Calculated properties

Compound, Symmetry, System, Functional, Result
FeGaF6, P2_1/c, -, r²SCAN, magnetic moment per atom 0.00 μB per atom
IrO2H, Pnnm, -, r2SCAN+rVV10, density 11.21 g/cm3; cohesive energy 4.76 eV atom⁻¹
ScZnGa, P-6m2, -, r²SCAN, magnetic moment per atom 0.00 μB per atom
Tl2Ag2SnTe4, Ibam, -, r2SCAN+rVV10, magnetic moment per atom 0.00 μB per atom
CoAuF6, P-1, -, r2SCAN+U, magnetic moment per atom 0.00 μB per atom
ErO(OH), P21/m, -, r²SCAN, heat of formation -2.91 eV atom⁻¹
Ta2RuB2, P4/mbm, -, r²SCAN, density 13.68 g/cm3; formation energy ΔE_cp relative to the most competing phases 38 meV per atom; cohesive energy 7.64 eV atom⁻¹; electronic DOS g(E_F) 0.35 per eV per atom
Li2CrCl4, Imma, -, r2SCAN+U, magnetic moment per atom 0.00 μB per atom
ordered Ga0.5Al0.5P, P-4m2, -, r²SCAN, volume per atom 20.4 A^3/atom
K2Mn4GeTe3, Amm2, -, r2SCAN+rVV10, density 4.57 g/cm3; formation energy ΔE_cp relative to the most competing phases 111 meV per atom; cohesive energy 3.35 eV atom⁻¹
CsLuZnO3, Cmcm, -, HSE06, theoretical bandgap energy 4.39 eV
Mg4MnN4F, I-4, -, r2SCAN+rVV10, density 3.10 g/cm3; cohesive energy 4.28 eV atom⁻¹
Nd2SbO2, I4/mmm, -, r²SCAN, density 6.72 g/cm3; formation energy ΔE_cp relative to the most competing phases -36 meV per atom; electronic DOS g(E_F) 0.14 per eV per atom
EuAu2Ge2, I4/mmm, -, r²SCAN, G-modulus 26 GPa; E 70 GPa
TiNi6Ga, P4/mmm, -, r²SCAN, theoretical bandgap energy 0.00 eV
KCrF4, P4/mbm, -, r2SCAN+U, heat of formation -3.09 eV atom⁻¹
Ca2FeH6, Fm-3m, -, GGA-PBE, magnetic moment per atom 0.00 μB per atom
AgScS2, R3m, no spin, r²SCAN, density 4.21 g/cm3; cohesive energy 4.61 eV atom⁻¹
PbMnF6, Fm-3m, -, r2SCAN+U, heat of formation -2.45 eV atom⁻¹
K2NaFeO3, Cmme, -, r²SCAN, heat of formation -1.67 eV atom⁻¹
TlCu2InTe4, I-4, -, r²SCAN, magnetic moment per atom 0.00 μB per atom
Ti5Sn2S12, P2/m, no spin, r2SCAN+rVV10, heat of formation -1.27 eV atom⁻¹
Lu2O2IBr, Pmma, -, the Bethe-Salpeter equation (on r2SCAN's bands), S_1 exciton binding energy (BSE) 0.543 eV; first bright exciton energy above S_1 13 meV; offset above S_1 of the lowest singlet exciton that is not optically dark 0.000 meV; first bright exciton's total oscillator strength 0.19 per nm³; oscillator strength of the first bright exciton along its strongest polarization direction 0.6 per nm³; exciton singlet–triplet splitting 213.5 meV
BaNiS2, Cmcm, -, HSE06, theoretical bandgap energy 1.60 eV